Simulation summary

[scalar-relativistic Hartree-Fock] two-atom system of uncharged Ne and Ru in free space, for the lowest-energy unrestricted determinant found (remark: unlike r2SCAN's): net number of unpaired spins at a separation of 0.2 Å = 4, net number of unpaired spins at a separation of 0.25 Å = 4, net number of unpaired spins at a separation of 1.6 Å = 4
[scalar-relativistic Hartree-Fock] an isolated pair of neutral Ag and Pt atoms, lowest electronic state found, spin-unrestricted (remark: unlike r2SCAN's): net number of unpaired spins at a separation of 0.45 Å = 3, net number of unpaired spins at a separation of 1.2 Å = 5
[scalar-relativistic ωB97M-V] an isolated pair of neutral Mg and Lu atoms, lowest electronic state found, spin-unrestricted (remark: unlike r2SCAN's): net number of unpaired spins at a separation of 2 Å = 3, net number of unpaired spins at a separation of 2.2 Å = 3, net number of unpaired spins at a separation of 2.4 Å = 1
[scalar-relativistic r2SCAN] two-atom system of uncharged Rh and Sb in free space, for the lowest-energy unrestricted determinant found (remark: spin-contaminated, so the true ground state's may differ): net number of unpaired spins at a separation of 0.5 Å = 2, net number of unpaired spins at a separation of 0.6 Å = 0.00
[scalar-relativistic r2SCAN] two-atom system of uncharged Cl and Cs in free space, for the lowest-energy unrestricted determinant found: net number of unpaired spins at a separation of 0.25 Å = 2, net number of unpaired spins at a separation of 0.35 Å = 0.00, net number of unpaired spins at a separation of 0.4 Å = 0.00, net number of unpaired spins at a separation of 0.45 Å = 0.00, net number of unpaired spins at a separation of 0.5 Å = 2, net number of unpaired spins at a separation of 0.6 Å = 2
[scalar-relativistic r2SCAN] two-atom system of uncharged Si and V in free space, for the lowest-energy unrestricted determinant found: net number of unpaired spins at a separation of 0.45 Å = 1, net number of unpaired spins at a separation of 0.5 Å = 1, net number of unpaired spins at a separation of 0.6 Å = 1, net number of unpaired spins at a separation of 0.7 Å = 3, net number of unpaired spins at a separation of 0.9 Å = 3, net number of unpaired spins at a separation of 1 Å = 3
[scalar-relativistic r2SCAN] two-atom system of uncharged Se and I in free space, for the lowest-energy unrestricted determinant found: net number of unpaired spins at a separation of 2.2 Å = 1, net number of unpaired spins at a separation of 2.4 Å = 1
[scalar-relativistic ωB97M-V] two-atom system of uncharged La and Ta in free space, for the lowest-energy unrestricted determinant found (remark: unlike r2SCAN's): net number of unpaired spins at a separation of 1.5 Å = 2, net number of unpaired spins at a separation of 1.6 Å = 2, net number of unpaired spins at a separation of 1.8 Å = 2
[scalar-relativistic r2SCAN] an isolated pair of neutral Ca atoms, lowest electronic state found, spin-unrestricted: net number of unpaired spins at a separation of 1.2 Å = 2, net number of unpaired spins at a separation of 1.3 Å = 2, net number of unpaired spins at a separation of 1.4 Å = 2, net number of unpaired spins at a separation of 1.5 Å = 2, net number of unpaired spins at a separation of 1.6 Å = 2, net number of unpaired spins at a separation of 1.8 Å = 2
[scalar-relativistic r2SCAN] an isolated pair of neutral Be and Pt atoms, lowest electronic state found, spin-unrestricted: net number of unpaired spins at a separation of 1.6 Å = 0.00
[scalar-relativistic CCSD(T)] an isolated pair of neutral Sb and La atoms, lowest electronic state found, spin-unrestricted (remark: unlike r2SCAN's): net number of unpaired spins at a separation of 0.6 Å = 4
[scalar-relativistic r2SCAN] two-atom system of uncharged He and Rb in free space, for the lowest-energy unrestricted determinant found: net number of unpaired spins at a separation of 0.7 Å = 1, net number of unpaired spins at a separation of 0.8 Å = 1, net number of unpaired spins at a separation of 0.9 Å = 1, net number of unpaired spins at a separation of 1 Å = 1, net number of unpaired spins at a separation of 1.1 Å = 1, net number of unpaired spins at a separation of 1.2 Å = 1
[scalar-relativistic MP2] two-atom system of uncharged Sc and Se in free space, for the lowest-energy unrestricted determinant found (remark: unlike r2SCAN's): net number of unpaired spins at a separation of 1.3 Å = 1, net number of unpaired spins at a separation of 1.4 Å = 1
[scalar-relativistic r2SCAN] an isolated pair of neutral N and In atoms, lowest electronic state found, spin-unrestricted: net number of unpaired spins at a separation of 0.15 Å = 0.00, net number of unpaired spins at a separation of 0.2 Å = 0.00, net number of unpaired spins at a separation of 0.25 Å = 0.00, net number of unpaired spins at a separation of 0.3 Å = 0.00, net number of unpaired spins at a separation of 0.35 Å = 0.00, net number of unpaired spins at a separation of 0.4 Å = 0.00
[scalar-relativistic Hartree-Fock] two-atom system of uncharged Pd and Pb in free space, for the lowest-energy unrestricted determinant found (remark: unlike r2SCAN's): net number of unpaired spins at a separation of 0.6 Å = 2, net number of unpaired spins at a separation of 1.8 Å = 2, net number of unpaired spins at a separation of 2 Å = 2, net number of unpaired spins at a separation of 2.2 Å = 2, net number of unpaired spins at a separation of 2.4 Å = 2
[scalar-relativistic r2SCAN] two-atom system of uncharged Ne and Bi in free space, for the lowest-energy unrestricted determinant found: net number of unpaired spins at a separation of 1.2 Å = 1, net number of unpaired spins at a separation of 1.3 Å = 1, net number of unpaired spins at a separation of 1.4 Å = 1, net number of unpaired spins at a separation of 1.5 Å = 1, net number of unpaired spins at a separation of 1.6 Å = 1, net number of unpaired spins at a separation of 1.8 Å = 1
[scalar-relativistic r2SCAN] two-atom system of uncharged Ne and Ni in free space, for the lowest-energy unrestricted determinant found: net number of unpaired spins at a separation of 0.15 Å = 0.00, net number of unpaired spins at a separation of 0.2 Å = 0.00, net number of unpaired spins at a separation of 0.25 Å = 0.00, net number of unpaired spins at a separation of 0.3 Å = 2, net number of unpaired spins at a separation of 0.35 Å = 0.00, net number of unpaired spins at a separation of 0.4 Å = 0.00
[scalar-relativistic MP2] two-atom system of uncharged Mn and Te in free space, for the lowest-energy unrestricted determinant found (remark: unlike r2SCAN's): net number of unpaired spins at a separation of 0.35 Å = 3, net number of unpaired spins at a separation of 1 Å = 1, net number of unpaired spins at a separation of 1.1 Å = 1, net number of unpaired spins at a separation of 1.3 Å = 1, net number of unpaired spins at a separation of 1.5 Å = 1
[scalar-relativistic CCSD(T)] an isolated pair of neutral Be and K atoms, lowest electronic state found, spin-unrestricted (remark: unlike r2SCAN's): net number of unpaired spins at a separation of 0.7 Å = 1, net number of unpaired spins at a separation of 1.1 Å = 1, net number of unpaired spins at a separation of 1.2 Å = 1, net number of unpaired spins at a separation of 1.3 Å = 1, net number of unpaired spins at a separation of 1.4 Å = 1, net number of unpaired spins at a separation of 1.5 Å = 1
[scalar-relativistic r2SCAN] two-atom system of uncharged Zr and Te in free space, for the lowest-energy unrestricted determinant found: net number of unpaired spins at a separation of 1.5 Å = 4, net number of unpaired spins at a separation of 1.6 Å = 4, net number of unpaired spins at a separation of 1.8 Å = 2, net number of unpaired spins at a separation of 2 Å = 2, net number of unpaired spins at a separation of 2.2 Å = 2, net number of unpaired spins at a separation of 2.4 Å = 2
[scalar-relativistic CCSD(T)] two-atom system of uncharged P and Cr in free space, for the lowest-energy unrestricted determinant found (remark: unlike r2SCAN's): net number of unpaired spins at a separation of 0.7 Å = 3, net number of unpaired spins at a separation of 0.8 Å = 1
[scalar-relativistic r2SCAN] an isolated pair of neutral B and P atoms, lowest electronic state found, spin-unrestricted: net number of unpaired spins at a separation of 0.8 Å = 0.00, net number of unpaired spins at a separation of 0.9 Å = 0.00, net number of unpaired spins at a separation of 1 Å = 0.00, net number of unpaired spins at a separation of 1.1 Å = 0.00, net number of unpaired spins at a separation of 1.2 Å = 0.00, net number of unpaired spins at a separation of 1.3 Å = 0.00
[scalar-relativistic MP2] two-atom system of uncharged C and Fe in free space, for the lowest-energy unrestricted determinant found (remark: unlike r2SCAN's): net number of unpaired spins at a separation of 0.2 Å = 0.00, net number of unpaired spins at a separation of 0.45 Å = 0.00, net number of unpaired spins at a separation of 0.6 Å = 2, net number of unpaired spins at a separation of 0.9 Å = 0.00, net number of unpaired spins at a separation of 1 Å = 0.00, net number of unpaired spins at a separation of 1.1 Å = 0.00
[scalar-relativistic r2SCAN] two-atom system of uncharged C and La in free space, for the lowest-energy unrestricted determinant found: net number of unpaired spins at a separation of 0.15 Å = 3, net number of unpaired spins at a separation of 0.2 Å = 3, net number of unpaired spins at a separation of 0.25 Å = 3, net number of unpaired spins at a separation of 0.3 Å = 1, net number of unpaired spins at a separation of 0.35 Å = 1, net number of unpaired spins at a separation of 0.4 Å = 1